Simulation summary

MgHgTe2 (space group Pmn21)
functional: r2SCAN+rVV10
bulk modulus B: 40 GPa

C6H6CaCl2N2O (space group Pc, monoclinic)
functional: r2SCAN+rVV10
bulk modulus B: 15 GPa

Er7Au2Te2 (space group C2/m, monoclinic)
functional: r2SCAN
bulk modulus B: 67 GPa

Mn3C (space group Cmcm, orthorhombic)
functional: r2SCAN
bulk modulus B: 110 GPa